DFT results

| Formula | Symmetry | Theory | Result |
|---|---|---|---|
| AsCoP | P21/c, no. 14 | r2SCAN | energy separation ΔE to the next valence band 0.44 eV |
| thorium plutonium sulfide (ThPuS4) | P4/mmm, no. 123 | r2SCAN | cell volume per atom 23.8 Å3/atom |